First-principles data

* germanium (Ge), nitrogen substitutional (N_{Ge}), defect charge 0, -43m point symmetry, lattice constant taken from experiment: r²SCAN (remark: the cell may be too small; may depend on the cell's size and k-points) mean separation of the defect's nitrogen atom from 4 neighbouring germanium atoms 2.139 angstrom, total spin magnetic moment 1 μB
* clean Si0.5Ge0.5(100)-p(2×2) with buckled dimers, Ge2H6 adsorbed, 1.22 nm² surface unit cell, gas-phase pressure of 10 Pa: transition-state theory on r²SCAN+rVV10 (remark: not checked against measurements; one random arrangement of the alloy) log10 θeq of the intact molecule at 250 °C, neglecting reactions -5.9